{"formula": "CrRh12Zn3 intermetallic", "sg": "P4/mmm, tetragonal", "xc": "r²SCAN", "average Bader volume of Cr [Å3]": 9.4, "average Bader volume of Rh [Å3]": 14.8, "average Bader volume of Zn [Å3]": 10.2}
{"formula": "C13H9MnNO5", "sg": "Imma", "xc": "r2SCAN+rVV10", "average Bader volume of N [Å3]": 9.6, "average Bader volume of H [Å3]": 6.4, "average Bader volume of Mn [Å3]": 9.5, "average Bader volume of C [Å3]": 10.5, "average Bader volume of O [Å3]": 15.1}
{"formula": "indium uranium chloride (InUCl5)", "sg": "C2/c, monoclinic", "xc": "r2SCAN+U", "average Bader volume of In [Å3]": 32.7, "average Bader volume of U [Å3]": 19.2, "average Bader volume of Cl [Å3]": 34.8}
{"formula": "radium lead thorium oxide (Ra2PbThO6)", "sg": "R-3, rhombohedral", "xc": "r²SCAN", "average Bader volume of Ra [Å3]": 27.3, "average Bader volume of Pb [Å3]": 13.7, "average Bader volume of Th [Å3]": 17.2, "average Bader volume of O [Å3]": 15.1}
{"formula": "lead iridium bromide (PbIrBr6)", "sg": "C2/m, monoclinic", "xc": "r2SCAN+rVV10", "average Bader volume of Pb [Å3]": 25.5, "average Bader volume of Ir [Å3]": 15.9, "average Bader volume of Br [Å3]": 34.2}
{"formula": "Ti2MnPdSb2", "sg": "R3m", "xc": "r²SCAN", "average Bader volume of Ti [Å3]": 12.2, "average Bader volume of Mn [Å3]": 15.3, "average Bader volume of Pd [Å3]": 21.5, "average Bader volume of Sb [Å3]": 27.1}
{"formula": "C12H14N2O2S2", "sg": "P-1, triclinic", "xc": "r2SCAN+rVV10", "average Bader volume of C [Å3]": 9.0, "average Bader volume of H [Å3]": 5.9, "average Bader volume of O [Å3]": 15.7, "average Bader volume of N [Å3]": 13.4, "average Bader volume of S [Å3]": 29.0}
{"formula": "calcium aluminum silicide (Ca8Al2Si)", "sg": "Immm, orthorhombic", "xc": "r²SCAN", "average Bader volume of Ca [Å3]": 18.6, "average Bader volume of Al [Å3]": 65.3, "average Bader volume of Si [Å3]": 58.1}
{"formula": "actinium copper oxide (Ac2CuO4)", "sg": "I4/mmm, tetragonal", "xc": "r2SCAN+U", "average Bader volume of Cu [Å3]": 8.6, "average Bader volume of Ac [Å3]": 20.6, "average Bader volume of O [Å3]": 13.1}
{"formula": "lanthanum phosphide (LaP5)", "sg": "P2_1/m, monoclinic", "xc": "r²SCAN", "average Bader volume of La [Å3]": 21.9, "average Bader volume of P [Å3]": 21.9}
{"formula": "neodymium technetium oxide (Nd2Tc2O7)", "sg": "Fd-3m, cubic", "xc": "r²SCAN", "average Bader volume of Nd [Å3]": 15.9, "average Bader volume of Tc [Å3]": 11.0, "average Bader volume of O [Å3]": 12.7}
{"formula": "C26H32B2N2P2", "sg": "P-1, triclinic", "xc": "r2SCAN+rVV10", "average Bader volume of C [Å3]": 11.3, "average Bader volume of H [Å3]": 7.6, "average Bader volume of B [Å3]": 4.0, "average Bader volume of P [Å3]": 10.5, "average Bader volume of N [Å3]": 15.5}
{"formula": "C20H32O6", "sg": "C2, monoclinic", "xc": "r2SCAN+rVV10", "average Bader volume of C [Å3]": 8.3, "average Bader volume of H [Å3]": 6.6, "average Bader volume of O [Å3]": 16.0}
{"formula": "PbFe2(SeO3)4", "sg": "P1, triclinic", "xc": "r2SCAN+U", "average Bader volume of Pb [Å3]": 22.8, "average Bader volume of Fe [Å3]": 7.6, "average Bader volume of Se [Å3]": 15.2, "average Bader volume of O [Å3]": 14.5}
{"formula": "Zr2Pt9Cu", "sg": "P4/mmm", "xc": "r²SCAN", "average Bader volume of Zr [Å3]": 11.3, "average Bader volume of Pt [Å3]": 17.2, "average Bader volume of Cu [Å3]": 10.4}
{"formula": "Y2ScTe4", "sg": "C2/m", "xc": "r2SCAN+rVV10", "average Bader volume of Y [Å3]": 16.5, "average Bader volume of Sc [Å3]": 12.7, "average Bader volume of Te [Å3]": 43.9}